First-principles data

DFT-PBE run on AgBiS2 in P3121 finished: magnetic moment = 0.00 μB/atom
r²SCAN+rVV10 run on LiScCrSe₃ in P6₃22 finished: magnetic moment = 0.67 μB/atom
DFT (r2SCAN) run on Cr₂MnCoP₂ in P2₁/m finished: magnetic moment = 0.00 μB/atom
DFT (r2SCAN) run on Ba₂FeRhO₆ in R3̄m finished: magnetic moment = 0.50 μB/atom